Calculated properties

Ga5Zn3 (R-3m); HISS (remark: doubtful); density of states within about 0.4 eV of the Fermi level: 0.247 states/eV per atom
CdZnO2 (Pna21), (100) surface, 11.8 Å film; HISS; ionization energy: 6.76 eV
Sn3Zn5Sr2 (P4mm); PBEsol; density of states within about 0.4 eV of the Fermi level: 0.279 states/eV per atom
MoV2Si(110) surface (Ama2), 9.6 Å film; r²SCAN; mean distance to the nearest neighbour: 2.405 Å; distance between the film's outermost nuclei: 8.302 Å; shortest distance between two atoms: 2.281 Å
Ag5Bi2O6 (P-31m), Mn substituting for Ag (3-fold site), 1 in 15; vdW-DF2; density of states within about 0.4 eV of the Fermi level: 0.137 states/eV per atom; spin polarisation near the Fermi level: -13.06 %; net spin moment of the cell: 2.938 μB; largest spin moment on one atom: 2.424 μB
Pt6Pd2Rh (Immm); HSE06; formation energy: 0.00 eV per atom
VHf6Sb2 (P31m), neutral C interstitial defect (C(i)), 27-atom cell; r²SCAN; largest shift of a host atom: 0.652 Å
4Hb-TaSe2 (P63/mmc), substitutional Br on the Se site (Br(Se)) (site 2 of 2), 1 in 32; r2SCAN+D3(BJ); lattice constant a: 3.465 Å; lattice constant c: 25.33 Å; change in volume per atom: 0.415 %
purple plague (Al2Au) (Fm-3m), substitutional Sn on the Al site (Sn(Al)), 1 in 16; PBEsol+D3; density of states within about 0.4 eV of the Fermi level: 0.271 states/eV per atom
SnInAu2 (R3m); PET-OMat-S (machine-learned potential); formation energy: -0.17 eV per atom
Ti3C2Si (P63/mmc), Na substituting for Si, 1 in 8; HSE06; density of states within about 0.4 eV of the Fermi level: 0.290 states/eV per atom
FeB (Cmcm), substitutional Be on the Fe site (Be(Fe)), 1 in 12; PBEsol+DMFT; largest lasting moment of a d shell in the paramagnet: 0.942 μB; largest instantaneous moment of a d shell: 1.906 μB
SnTi2 (P63/mmc), substitutional Lu on the Ti site (Lu(Ti)) (11-fold site), 1 in 24; r2SCAN+SOC (remark: doubtful: it includes the strain energy of another functional's geometry); substitution energy: 0.49 eV
AuAgCu4Y6 (I4/mmm); WC; density of states within about 0.4 eV of the Fermi level: 0.712 states/eV per atom; energy of mixing from Y3Cu2Au and Y3Cu2Ag in the P4/mmm structure: -1.303 meV/atom
Al6NbTi5(001) surface (Immm), 11.9 Å film; HSE06; density of states within about 0.2 eV of the Fermi level: 0.513 states/eV per atom
Al2NP (P3m1), neutral vacancy on the N sublattice (V(N)) (site 2 of 2), 32-atom cell; r²SCAN; mean outward shift of the defect site's first shell of neighbours: -0.008 Å; largest shift of a host atom: 0.378 Å
LiPoO2Br(001) surface (P21/m), 14.3 Å film; HISS (remark: doubtful: it includes the strain energy of another functional's geometry); surface energy: 0.89 J/m²
cubic antiperovskite Ca3GeO (Pm-3m), Ta substituting for Ca, 1 in 24; HSE06; substitution energy: 3.77 eV
Fe3GaCu4S8 (C2); r²SCAN (remark: not the ground state); density: 4.231 g/cm³; mean distance to the nearest neighbour: 2.274 Å; lattice constant a: 7.470 Å; lattice constant b: 10.53 Å; lattice constant c: 7.465 Å; β of the conventional cell: 90.06 °
ZnCd5Se6 (P1), neutral vacancy on the Se sublattice (V(Se)) (site 5 of 6), 24-atom cell, from the pure elements; HSE06; formation energy: 2.96 eV
Mo6NbTi (P4/mmm), neutral Ti antisite on the Nb site (Ti(Nb)), 32-atom cell, from the pure elements; HSE06 (remark: doubtful: it includes the strain energy of another functional's geometry); formation energy: 0.15 eV
Al6PtBa (P4/mmm); WC; density of states within about 0.4 eV of the Fermi level: 0.291 states/eV per atom
tetragonal YSi2, substitutional In on the Y site (In(Y)), 1 in 10; r²SCAN; density of states within about 0.4 eV of the Fermi level: 0.422 states/eV per atom
LiScI4 (C2/m), sheet, 2 layers; LDA (VWN); calculated band gap: 1.46 eV
Zn3AsCl3 (Pm), substitutional P on the As site (P(As)), 1 in 4; PBEsol; calculated widest gap near the Fermi level: 1.169 eV; calculated gap between filled and empty levels: 1.169 eV
USrSe2O8 (P-1), neutral vacancy on the O sublattice (V(O)) (site 2 of 8), 24-atom cell, from the pure elements; HSE06 (remark: doubtful: it includes the strain energy of another functional's geometry); formation energy: 3.56 eV
AuIr3Ca2Ge4 (P-4m2), neutral Xe interstitial defect (Xe(i)), 30-atom cell; HSE06; density of states within about 0.4 eV of the Fermi level: 0.333 states/eV per atom
SnGe8C(11-20) surface (R3m), 5.9 Å film; r²SCAN; mean distance to the nearest neighbour: 2.303 Å; distance between the film's outermost nuclei: 5.261 Å; shortest distance between two atoms: 1.524 Å
MoPd2 (Cmcm); LDA (remark: doubtful: it includes the strain energy of another functional's geometry); formation energy: -0.13 eV per atom
In3NiSc4 (P4/mmm), neutral vacancy on the Sc sublattice (V(Sc)) (13-fold site), 32-atom cell, from the pure elements; r2SCAN+rVV10 (remark: doubtful: it includes the strain energy of another functional's geometry); formation energy: 2.27 eV
Zn2Cd3S5(100) surface (C2), 4.5 Å film; HISS; electron affinity: 3.74 eV
Rh4RuV3 (Amm2), substitutional Mn on the vanadium site (Mn(V)) (site 1 of 3), 1 in 12; PBEsol; substitution energy: 0.57 eV